Simulation summary

r²SCAN+rVV10 predicts that monoclinic Rb3NpPu2S6 (space group C2/m) has a net magnetization of 1.17 μB/atom.